First-principles data

DFT (r2SCAN) predicts that tetragonal Au4NiMg3 in P4/mmm has an Im ε_inter at ħω = 0.5 eV of 96, an Im ε_inter at ħω = 0.75 eV of 61, an Im ε_inter at ħω = 1 eV of 37, an Im ε_inter at ħω = 1.25 eV of 29, an Im ε_inter at ħω = 1.5 eV of 24 and an Im ε_inter at ħω = 2 eV of 18. DFT (r2SCAN) predicts that tetragonal InSr3 in P4/mmm has an absorption cross section per unit volume of a small sphere in water from 400 to 700 nm of 52 μm²/μm³ and an absorption cross section per unit volume of a small sphere in water from 700 to 1350 nm of 7.1 μm²/μm³.